First-principles data

Zr3Ti2 [C2/c]
functional: r2SCAN
EFG tensor eigenvalue Vzz for Ti: -1.99 ×10²¹ V/m²
quadrupole asymmetry parameter for titanium: 0.78
magnitude of the Ti quadrupole coupling constant: 11.9 MHz
position of the highest-frequency peak in the titanium NQR spectrum: 2.38 MHz

TaTiLaO₆ [C2]
functional: r2SCAN
EFG tensor eigenvalue Vzz for Ti: -2.37 ×10²¹ V/m²
quadrupole asymmetry parameter for titanium: 0.58
magnitude of the Ti quadrupole coupling constant: 14.1 MHz
position of the highest-frequency peak in the titanium NQR spectrum: 2.92 MHz
EFG tensor eigenvalue Vzz for Ta: 11.4 ×10²¹ V/m²
quadrupole asymmetry parameter for tantalum: 0.82

HfTaGe [P4/nmm]
functional: r2SCAN
remark: metallic, and in good metals electrons carry most of the heat
bulk modulus divided by modulus of rigidity: 2.43
longitudinal sound velocity: 4.45 km s⁻¹
transverse speed of sound: 2.30 km s⁻¹
mean sound velocity vm: 2.57 km s⁻¹
Debye temperature: 291 K
lower limit of lattice thermal conductivity: 0.73 W/mK

Sb₁₆S₃ [R3̄m]
functional: r2SCAN+rVV10
unscreened Drude ħω_p: 1.67 eV
lowest of the three principal unscreened plasma energies: 1.13 eV
lowest plasmon energy ħω_pl: 16.49 eV
total solar absorptance of an opaque surface: 37 %
daylight transmittance of a 10 nm film: 10 %
hyperbolic window width: 0.00 eV